Task: estimate the LDA on r2SCAN+rVV10 geometries result for a free-standing (011) film of 8 cation layers cut from polar orthorhombic (Pca21) Hf0.5Zr0.5O2 (polar axis c, Hf and Zr in alternate planes, with 3 × (O replaced by 2 F) on each face per 37 Å² cell) (remark: not checked against measurements; includes the effect of the field from its faces' net charge; the bare film is only metastable).
Answer: energy change from the bare film (per O replaced by 2 F, taking up HF and giving off H2O, negative if favorable) -2.128 eV

Task: estimate the r2SCAN+rVV10 result for a free-standing (112) film of 8 cation layers cut from tetragonal (P42/nmc) HfO2 (indexed on a 3.6 × 3.6 × 5.2 Å cell, with 3 NH3 taken up on each face per 36 Å² cell) (remark: not checked against measurements; the film left that phase as it relaxed, and what it became depends on the search; the bare film is only metastable).
Answer: energy change from the bare film (per NH3 taken up, negative if favorable) -1.545 eV

Task: estimate the one-shot HSE06 on r2SCAN+rVV10 orbitals and geometries result for a freestanding ZrO2 membrane with (010) faces and 6 cation layers, derived from the centrosymmetric Pbcn polymorph (planes indexed using lattice constants 5.0, 5.6, 5.2 Å, after adsorption of 2 H2O on each face of the 26 Å² cell) (remark: the same calculation in r2SCAN+rVV10 missed its lab check; the Pbcn crystal isn't quite a minimum; the bare film is only metastable; it may have no barrier to the lower form; only metastable).
Answer: energy change from the bare film (per H2O taken up, negative if favorable) -1.966 eV